We ran PBEsol on a neutral O vacancy (next to 1 Nb and 1 Ta) in K2TaNbO6 (space group P4/mmm) (30-atom cell) (remark: doubtful: the cell, or its vacuum, may be too small for this result) and found that its average outward displacement of the defect's nearest neighbors is 0.074 Å and its largest displacement of a host atom is 0.100 Å.
When V_{Ge}[0] (site 1 of 5) in SiGe5N8 (space group #6) (28 atoms per supercell) is calculated with r²SCAN, the average outward displacement of the defect's nearest neighbors is 0.011 Å and the largest displacement of a host atom is 0.317 Å.
We ran PBEsol on Sb_{Bi}[0] (next to 2 Se and 4 Te) in BiSbSeTe2 (space group #1) (30 atoms per supercell) and found that its average outward displacement of the defect's nearest neighbors is -0.059 Å and its largest displacement of a host atom is 0.101 Å.
When Al_{Ga}[0] (site 4 of 5) in Ga5AlN4P2 (space group #156) (36 atoms per supercell) is calculated with PBE, the average outward displacement of the defect's nearest neighbors is -0.063 Å and the largest displacement of a host atom is 0.065 Å.
We ran rev-vdW-DF2 on V_{Ni}[0] in Ni2SbPS6 (space group #157) (30 atoms per supercell) and found that its average outward displacement of the defect's nearest neighbors is 0.091 Å and its largest displacement of a host atom is 0.182 Å.
When V_{O}[0] (site 4 of 7) in Mg3Zn4O7 (space group #160) (42 atoms per supercell) is calculated with PBE, the average outward displacement of the defect's nearest neighbors is -0.067 Å and the largest displacement of a host atom is 0.289 Å.
When V_{N}[0] in ScTiN2 (space group #166) (28 atoms per supercell) is calculated with PBEsol, the average outward displacement of the defect's nearest neighbors is 0.086 Å and the largest displacement of a host atom is 0.108 Å.
We ran PBE on V_{Ba}[0] (14-fold site) in Ba3Sr3GaBiO2 (space group #115) (30 atoms per supercell) and found that its average outward displacement of the defect's nearest neighbors is 0.067 Å and its largest displacement of a host atom is 0.611 Å.
We ran PBE on a neutral N vacancy (site 2 of 2) in TaMoN2 (space group P-3m1) (32-atom cell) and found that its average outward displacement of the defect's nearest neighbors is 0.035 Å and its largest displacement of a host atom is 0.054 Å.
When In_{P}[0] (site 3 of 3) in In6NP5 (space group #3) (24 atoms per supercell) is calculated with PBE, the average outward displacement of the defect's nearest neighbors is 0.132 Å and the largest displacement of a host atom is 0.184 Å.
We ran r²SCAN on V_{Au}[0] in FeSi-type AuBe (32 atoms per supercell) and found that its average outward displacement of the defect's nearest neighbors is -0.006 Å and its largest displacement of a host atom is 0.156 Å.
We ran PBEsol on V_{Y}[0] in YHfFe4 (space group #216) (24 atoms per supercell) and found that its average outward displacement of the defect's nearest neighbors is -0.082 Å and its largest displacement of a host atom is 0.328 Å.
When V_{Pt}[0] in PtNiTe2 (space group #160) ((0001)-oriented, in-plane biaxial strain of +1.5%, supercell size 28 atoms) is calculated with rev-vdW-DF2, the average outward displacement of the defect's nearest neighbors is -0.545 Å and the largest displacement of a host atom is 0.715 Å.
When V_{Hf}[0] (next to 4 N and 2 O) in Hf2N2O (space group #12) (30 atoms per supercell) is calculated with PBEsol, the average outward displacement of the defect's nearest neighbors is 0.212 Å and the largest displacement of a host atom is 0.798 Å.
We ran r²SCAN on V_{Si}[0] in MnP-type PtSi (32 atoms per supercell) and found that its average outward displacement of the defect's nearest neighbors is -0.001 Å and its largest displacement of a host atom is 0.161 Å.
We ran r²SCAN on a neutral Zr vacancy in Li2ZrTeO6 (space group R3) (40-atom cell) and found that its average outward displacement of the defect's nearest neighbors is 0.058 Å and its largest displacement of a host atom is 2.414 Å.